DFT results

## Sr2Pd3Ge4Si (space group No. 115)
r2SCAN results
principal EFG component V_zz at the Sr site: 2.72 ×10²¹ V/m²
quadrupole asymmetry parameter for strontium: 0.74
absolute value of the nuclear quadrupole coupling constant of strontium: 20.1 MHz
highest pure quadrupole resonance frequency of strontium: 3.19 MHz
principal EFG component V_zz at the Si site: -3.92 ×10²¹ V/m²
quadrupole asymmetry parameter for silicon: 0.00

## TaNb2W5 (space group No. 139)
r2SCAN results
principal EFG component V_zz at the Ta site: -5.32 ×10²¹ V/m²
quadrupole asymmetry parameter for tantalum: 0.00
absolute value of the nuclear quadrupole coupling constant of tantalum: 408 MHz
highest pure quadrupole resonance frequency of tantalum: 87.3 MHz
principal EFG component V_zz at the Nb site: 0.98 ×10²¹ V/m²
quadrupole asymmetry parameter for niobium: 0.00

## Y4AlSe3 (space group No. 65)
r2SCAN+rVV10 results
principal EFG component V_zz at the Al site: 2.63 ×10²¹ V/m²
quadrupole asymmetry parameter for aluminum: 0.04
absolute value of the nuclear quadrupole coupling constant of aluminum: 9.31 MHz
highest pure quadrupole resonance frequency of aluminum: 2.79 MHz

## BaLa2Mg9 (space group R-3m)
r2SCAN results
principal EFG component V_zz at the La site: -4.71 ×10²¹ V/m²
quadrupole asymmetry parameter for lanthanum: 0.00
absolute value of the nuclear quadrupole coupling constant of lanthanum: 23.5 MHz
highest pure quadrupole resonance frequency of lanthanum: 5.03 MHz

## BaPdGe3 (space group No. 63)
r2SCAN results
principal EFG component V_zz at the Ba site: 3.45 ×10²¹ V/m²
quadrupole asymmetry parameter for barium: 0.24
absolute value of the nuclear quadrupole coupling constant of barium: 19.7 MHz
highest pure quadrupole resonance frequency of barium: 9.93 MHz
principal EFG component V_zz at the Pd site: -1.95 ×10²¹ V/m²
quadrupole asymmetry parameter for palladium: 0.12

## Ba2Ga2Al (space group C2/m)
r2SCAN results
principal EFG component V_zz at the Al site: -0.90 ×10²¹ V/m²
quadrupole asymmetry parameter for aluminum: 0.65
absolute value of the nuclear quadrupole coupling constant of aluminum: 3.21 MHz
highest pure quadrupole resonance frequency of aluminum: 0.899 MHz

## BaMgGaSn2 (space group No. 119)
r2SCAN results
principal EFG component V_zz at the Sn site: -20.8 ×10²¹ V/m²
quadrupole asymmetry parameter for tin: 0.28

## Cs4FeSe4 (space group No. 137)
r2SCAN+rVV10 results
principal EFG component V_zz at the Cs site: 6.02 ×10²¹ V/m²
quadrupole asymmetry parameter for cesium: 0.17
absolute value of the nuclear quadrupole coupling constant of cesium: 0.499 MHz
highest pure quadrupole resonance frequency of cesium: 0.107 MHz
principal EFG component V_zz at the Fe site: 1.31 ×10²¹ V/m²
quadrupole asymmetry parameter for iron: 0.00

## Y2Ir3Si (space group No. 194)
r2SCAN results
principal EFG component V_zz at the Y site: 3.48 ×10²¹ V/m²
quadrupole asymmetry parameter for yttrium: 0.00
principal EFG component V_zz at the Si site: -1.66 ×10²¹ V/m²
quadrupole asymmetry parameter for silicon: 0.00

## Pb7TeBr12 (space group No. 148)
r2SCAN+rVV10 results
principal EFG component V_zz at the Te site: 2.53 ×10²¹ V/m²
quadrupole asymmetry parameter for tellurium: 0.00

## C12H10Br2N2Zn (space group No. 2)
r2SCAN+rVV10 results
principal EFG component V_zz at the Zn site: 2.49 ×10²¹ V/m²
quadrupole asymmetry parameter for zinc: 0.55
absolute value of the nuclear quadrupole coupling constant of zinc: 7.36 MHz
highest pure quadrupole resonance frequency of zinc: 2.10 MHz

## Ba2AgAu3As4 (space group P-4m2)
r2SCAN results
principal EFG component V_zz at the Ba site: -0.64 ×10²¹ V/m²
quadrupole asymmetry parameter for barium: 0.28
absolute value of the nuclear quadrupole coupling constant of barium: 3.65 MHz
highest pure quadrupole resonance frequency of barium: 1.85 MHz
principal EFG component V_zz at the Ag site: 1.02 ×10²¹ V/m²
quadrupole asymmetry parameter for silver: 0.00